hydroxylated α-phase Al2O3(0001) at 15.3 bridging OH per nm², reaction O-H* + Ta(OEt)5 → O-Ta(OEt)4* + EtOH (first ligand exchange), slab area 1.37 nm² per cell
functional: rev-vdW-DF2//r2SCAN+rVV10
remark: not checked against measurements
adsorption energy before reaction (negative if bound): -1.90 eV
reaction energy (from the separated reactants to the separated products): -0.42 eV
reaction energy (from the separated reactants to the separated products, at the best site found): -1.14 eV
reaction energy (from the separated reactants to the adsorbed products, before desorption): -1.93 eV
desorption energy of the gaseous product: 1.52 eV

Ru at the bcc Mo Σ11 (113)[1-10] symmetric tilt boundary, areal solute density 1/0.99 nm⁻²
functional: r²SCAN
remark: this method missed its lab check
segregation energy from a substitutional site in bulk Mo (negative if bound) (most stable site): -1.11 eV

hexagonal gallium nitride, magnesium replacing gallium, charge -1, C3v symmetry, local vibrational mode: the highest of 2, 2-fold degenerate, in a phonon gap
functional: r²SCAN
remark: its lab check passed, but had no case like this
harmonic wavenumber: 373 cm-1
harmonic wavenumber (from the fewer displacements used to compare functionals): 375 cm-1
harmonic wavenumber (²⁶Mg in place of ²⁴Mg at the defect's Mg): 367 cm-1

amorphous HfO2 with one added Sn atom, total cell charge 0, mean over cells of the lowest-energy site
functional: PBEsol on r2SCAN geometries
remark: not checked against measurements; a learned potential made the glass; the glass settled further in some cells
solution energy (against bulk Sn): 2.10 eV
solution energy (against a free Sn atom): -1.47 eV

hydroxylated anatase TiO2(001), with 4.7 terminal OH per nm², surface O atom (bonded to 2 Ti, and to Hf of the adsorbate; 1.4 Å below the adsorbate-free surface's top heavy atom; one of 2 alike) beside intact adsorbed HfF4, coverage 0.78 per nm²
functional: r2SCAN+rVV10
remark: the real surface's full reconstruction is left out
shortest bond length O-Ti: 1.86 Å
longest bond length O-Ti: 2.06 Å
bond length O-Hf (to the adsorbate): 2.14 Å

amorphous Ga-Zn oxide (Ga:Zn = 1:2), O atom (bonded to 2 Ga and 1 Zn; 3.34 Å from the defect) at interstitial H (charge -1; as a hydroxyl; nearest metals Ga at 2.5 Å, Zn at 2.6 Å, Ga at 2.7 Å, Zn at 2.7 Å and Zn at 2.7 Å)
functional: r²SCAN
remark: not checked against measurements; a learned potential made the glass; metals trap two of the electrons, and in HSE06 such forms are almost never as stable as charge +1; without the cell's charged background, about 0.2 eV higher per unit of positive charge; with the core hole its sign may differ
initial-state O 1s binding-energy shift (relative to its element's mean in the defect-free film): -0.19 eV
initial-state O 1s binding-energy shift (relative to the same atom without the defect): -0.05 eV

surface reaction Ni(CH3N(CH3)CH2C(CH3)O)(ads) → Ni(ads) + CH3N(CH3)CH2C(CH3)O(ads) on Ni2Al3(10-11) (Al termination)
functional: harmonic transition-state theory on rev-vdW-DF2
remark: this method missed its lab check on barriers; the saddle has no imaginary mode on a rigid slab; a lower minimum than the products' lies just after the saddle; an earlier saddle may be higher
log10 of the backward rate constant in s⁻¹ (300 °C, per site at unit coverages): 3.3

SiH2I2* → SiHI2* + H* on F-precovered, Si-terminated NbSi2(10-12) (16.3 F/nm²), cell cross-section 1.53 nm^2
functional: optB88-vdW//rev-vdW-DF2
remark: the same calculation in rev-vdW-DF2 missed its lab check on clean surfaces' barriers; the layer has a lower arrangement that the search missed; the surface itself rearranges; the layer rearranges into a higher form than its reference, and a lower one may exist; may include a further rebuilding of the surface; only an estimate, as no saddle converged
energy of the transition state relative to the gas-phase reactant: 1.60 eV

InGaZnO4 in a low-density amorphous state at 5.53 g/cm³, O atom (neighbours Ga at 1.85 Å (which has 4 O), Zn at 2.06 Å (5 O), In at 2.18 Å (5 O); 1.74 Å from the defect) at an O vacancy (charge +2; the missing O was bonded to 2 In and 2 Zn; nearest metals In at 2.0 Å, Zn at 2.5 Å, In at 2.6 Å, Zn at 3.1 Å and Zn at 3.3 Å), convolved with a 1 eV broadening function, energies calibrated on the observed peak of ZnO
functional: r2SCAN with a full core hole
remark: such values missed their lab check; a learned potential made the glass; includes a lasting rearrangement of the glass
onset of the O K-edge absorption (where the cross-section reaches 0.25 Mb): 531.59 eV
centroid of the O K-edge absorption (over 528 to 548 eV): 538.27 eV
peak energy of the O K-edge absorption (1st of 3 peaks): 534.2 eV
peak energy of the O K-edge absorption (2nd of 3 peaks): 540.3 eV
peak energy of the O K-edge absorption (3rd of 3 peaks): 544.0 eV

Si(110):H (1 H per top Si), etch step (*Si)(*SiH)2SiF + HF(g) + NH3(g) → (*SiH)2SiF2 + *SiH + NH3(g) (HF breaking the Si-Si back bond, with NH3 as the proton's relay), supercell cross-section 1.25 nm²
functional: transition-state theory on HSE06-D3(BJ)//r2SCAN+rVV10
remark: r2SCAN+rVV10 missed its lab check on barriers; the saddle may be that of another motion; this method's largest rise lies between other states
log10 of the rate constant of crossing the barrier in s⁻¹ (from the adsorbed state, 25 °C): -9.8
log10 of the rate constant of crossing the barrier in s⁻¹ (from the adsorbed state, 250 °C): -1.0
log10 of the rate constant of crossing the barrier in s⁻¹ (from the adsorbed state, 600 °C): 3.6

NH3* + O* -> NH2* + OH* on Al/Ru-terminated RuAl (110)
functional: rev-vdW-DF2
remark: not checked against measurements
reaction energy (each species adsorbed separately): 0.40 eV

monoclinic HfO2 (P21/c), Ca on Hf's site next to interstitial F, net spin 0 μB at charge -1 and 1 μB at charge -2
functional: r²SCAN
remark: the same atoms are lower as another defect; a lower electronic state was found; it has rearranged away from the named sites; one charge is never the lowest (negative U); the host also self-traps holes; such barriers missed their lab check, and real ones can be far lower
classical capture barrier from the configuration-coordinate curves (hole capture at charge -2): 0.04 eV

reaction Zr(CH3O)(MeCp)2(CH3)(g) + 2 SiH2Cl2(g) → ZrSi2(s) + MeCpH(g) + cyclo[C(CH2)CHCHCHCH](g) + 1/2 C2H4(g) + HCHO(g) + H2(g) + 4 HCl(g), MeCpH: 1-methylcyclopentadiene
functional: rev-vdW-DF2
remark: this method missed its lab check, putting depositions too far uphill
electronic reaction energy: 7.38 eV
reaction free energy with each gas at 1 bar (200 °C): 3.38 eV
reaction free energy with each gas at 1 bar (300 °C): 2.65 eV
reaction free energy with each gas at 1 bar (400 °C): 1.91 eV

near-interface interstitial H atom in the Al2SiO5-on-GaN(0001) stack, 3.9 Å into the GaN from interface 1, the Ga face, (0001), of GaN against Al2SiO5, bonded to 1 N at charge +1, bonded to 3 Ga at charge -1, Fermi level at the VBM of GaN, against H2 molecules
functional: HISS
remark: one site in one model; the H stays a proton, with its electrons on the stack's own atoms; not checked against measurements
formation energy (charge 0): 2.84 eV

amorphous oxide of Ga and Zn in the atomic ratio 1:1, O atom (neighbours Ga at 1.86 Å (which has 4 O), Ga at 1.90 Å (4 O), Zn at 1.93 Å (4 O)), quenched, defect-free, sample ID 7, 1 eV broadening applied, energy calibrant: measured ZnO peak
functional: r2SCAN with half a core hole
remark: such values missed their lab check; a learned potential made the glass
onset of the O K-edge absorption (where the cross-section reaches 0.25 Mb): 532.98 eV
centroid of the O K-edge absorption (over 528 to 548 eV): 539.00 eV
peak energy of the O K-edge absorption (1st of 2 peaks): 535.6 eV
peak energy of the O K-edge absorption (2nd of 2 peaks): 538.3 eV

wurtzite aluminum nitride, nickel replacing aluminum, charge +1, spin 1, about C3v symmetry, nucleus: N with 4 Al at 1.88 to 1.90 Å, 4.78 Å from the atom with the most spin, mean of 6 alike
functional: r2SCAN on HSE06 geometries
remark: may be spin-contaminated
quadrupole coupling eQVzz/h of ¹⁴N: 0.09 MHz
net spin on the atom (in its Voronoi cell): 0.014 electrons